First-principles data

[PBEsol] α-cristobalite SiO2(101) surface with 4.9 single silanol groups per nm², band of the bend of OH bonded to Si (one mode per cell) at the reacting site before the step Hf-O-H* + InMe3 → Hf-O-InMe2* + CH4 (earlier: HfCl4 binds at O-H and loses Cl as HCl, then H2O replaces the grafted group's Cl with OH, releasing HCl (three times)), 1.6 nm² surface cell (remark: such values missed their lab check in r2SCAN+rVV10): vibrational frequency in the harmonic approximation = 1106 cm-1
[r2SCAN+rVV10] OH-terminated amorphous InGaZnO4 (6.9 OH nm⁻²), band of the Ga-O stretch of O bonded to Ga, In and Zn (mixed with the Zn-O stretch of O bonded to two Ga and two Zn; one mode per cell) at the reacting site after the step O-H* + ZnEt2 → O-ZnEt* + C2H6, 1.2 nm² surface cell (remark: such values missed their lab check in r2SCAN+rVV10; one small patch, and a learned potential made the glass; noisy force constants; the product may have lower forms; less sure, as it couples to atoms that were held): vibrational frequency in the harmonic approximation = 524 cm-1, harmonic wavenumber with deuterium substituted for hydrogen = 530 cm-1
[rev-vdW-DF2] clean InP(110), band of the C-H stretch of CH3 bonded to N (the lower in wavenumber of 2 such; one mode per cell) at the reacting site after the step SiMe3(NMe2) → SiMe3* + NMe2*, 1.5 nm² surface cell (remark: the product may have lower forms): vibrational frequency in the harmonic approximation = 2817 cm-1
[r2SCAN+rVV10] Ge(111), with one H on each top Ge atom, band of the bend of GeH bonded to three Ge (10 modes per cell) at the reacting site before the step Ge-H* + MoO2Cl2 → Ge-MoO2Cl* + HCl, 1.2 nm² cell: harmonic band position averaged over modes with intensities as weights = 569 cm-1, harmonic wavenumber with deuterium substituted for hydrogen = 406 cm-1
[r2SCAN+rVV10] OH-terminated α-Al2O3(0001) with 15.3 bridging OH nm⁻², band of the O-H stretch of weakly hydrogen-bonded OH bonded to two Al (one mode per cell) at the reacting site after the step O-MoCl4* + H2O → O-MoCl3(OH)* + HCl (earlier: MoCl5 binds at O-H and loses Cl as HCl), 1.4 nm² surface cell (remark: such values missed their lab check in r2SCAN+rVV10; the product may have lower forms): vibrational frequency in the harmonic approximation = 3797 cm-1, harmonic wavenumber with deuterium substituted for hydrogen = 2765 cm-1
[RPBE at r2SCAN's lattice] hexagonal La2O3 (P-3m1, No. 164), H_i-Y_La associate, charge +1, C1 symmetry, local vibrational mode: the 3rd highest of 3, a bend or wag of H across its bond to O: vibrational frequency in the harmonic approximation = 661 cm-1
[PBEsol at r2SCAN's lattice] wurtzite ZnO (P63mc, No. 186), Al_Zn, charge +1, C3v symmetry, local vibrational mode: the 3rd highest of 5, mostly of atoms other than the defect's Al (remark: its lab check passed, but had no case like this): vibrational frequency in the harmonic approximation = 630 cm-1
[PBEsol] H-terminated Si(110) (apart from the reaction site), band of the bend of SiH bonded to Ge and two Si (2 modes per cell) beside the reacting site before the step SiH3CH3(g) → SiH2CH3* + H* (at two bonded surface atoms (bare Ge and bare Ge)), 1.3 nm² surface cell: harmonic band position averaged over modes with intensities as weights = 583 cm-1
[RPBE at r2SCAN's lattice] zinc-blende GaAs (F-43m), B on Ga's site next to Mg on Ga's site, charge -1, Cs symmetry, local vibrational mode: the highest of 6: harmonic frequency calculated in the 64-atom host supercell with one k-point = 555 cm-1
[rev-vdW-DF2] bare monoclinic HfO2(-111), band of the Hf-Cl stretch of Cl bonded to Hf (one mode per cell) at the reacting site after the step HfCl3* → HfCl2* + Cl* (earlier: HfCl4 dissociates at its bond to Cl), 1.3 nm² cell (remark: such values missed their lab check in r2SCAN+rVV10; the product may have lower forms; less sure, as it couples to atoms that were held): vibrational frequency in the harmonic approximation = 379 cm-1
[rev-vdW-DF2] β-Si3N4(0001) with NH2 and NH coverages of 6.0 and 6.0 nm⁻², band of the skeletal bend at C bonded to three C and Ru (the higher in wavenumber of 2 such; one mode per cell) at the reacting site after the step N-H* + Ru(EtCp)(dmpd) → N-Ru(EtCp)* + Hdmpd (dmpd = 2,4-dimethylpentadienyl), 1.5 nm² surface cell (remark: such values missed their lab check in r2SCAN+rVV10; the product may have lower forms): vibrational frequency in the harmonic approximation = 625 cm-1
[PBEsol] clean Ru(0001), band of the bend of CH bonded to two C and Ru (mixed with the C-C stretch of CH bonded to two C and Ru; the 3rd highest in wavenumber of 6 such; 3 modes per cell) at the reacting site after the step RuCp2 → C10H9Ru* + H* (RuCp2 dissociates at a C-H bond of a ring), 1.0 nm² surface cell (remark: such values missed their lab check in r2SCAN+rVV10; the product may have lower forms): harmonic band position averaged over modes with intensities as weights = 1028 cm-1
[PBEsol] clean Ir(111), band of the bend of IrH bonded to 9 Ir and Si (the higher in wavenumber of 2 such; one mode per cell) at the reacting site after the step SiH3* → SiH2* + H* (earlier: SiH4 dissociates at its bond to H), 1.0 nm² surface cell (remark: such values missed their lab check in r2SCAN+rVV10; one H had left the Si atom beforehand, which the equation doesn't show; the product may have lower forms): vibrational frequency in the harmonic approximation = 388 cm-1
[r2SCAN] 2H-MoS2, N_S, 2H polytype, at the measured lattice, charge -1, C3v symmetry, local vibrational mode: the 2nd highest of 3, 2-fold degenerate: vibrational frequency in the harmonic approximation = 552 cm-1, harmonic frequency from the reduced set of displacements used to compare functionals = 555 cm-1, harmonic vibrational frequency with the defect's ¹⁴N replaced by ¹⁵N = 535 cm-1
[PBEsol] Mo(110) bearing 0.5 ML O at threefold hollow sites in a (2×1) arrangement, band of the symmetric Mo-N stretch of N bonded to two C and two Mo (mixed with the torsion of CH3 bonded to N; motion of the slab's own bonds; one mode per cell) at the reacting site after the step SiMe3(NMe2) → SiMe3* + NMe2*, 1.1 nm² surface cell (remark: such values missed their lab check in r2SCAN+rVV10; the product may have lower forms; less sure, as it couples to atoms that were held): vibrational frequency in the harmonic approximation = 354 cm-1
[r2SCAN] wurtzite GaN (P63mc), As on N's site next to B on Ga's site, charge +1, Cs symmetry, local vibrational mode: the 7th highest of 7, in a phonon gap (remark: its lab check passed, but had no case like this): vibrational frequency in the harmonic approximation = 384 cm-1, harmonic wavenumber ν̃ after ¹¹B → ¹⁰B isotope substitution of the defect boron atom = 388 cm-1, harmonic frequency ω with nitrogen-15 substituted for one nitrogen-14 atom at a distance of 1.58 Å from the defect's boron = 380 cm-1
[HSE06 at r2SCAN's lattice] cubic BAs (F-43m), interstitial H, charge -1, C3v symmetry, local vibrational mode: the 2nd highest of 4, a bend or wag of H across its bond to B, 2-fold degenerate: harmonic frequency calculated in the 64-atom host supercell with one k-point = 1218 cm-1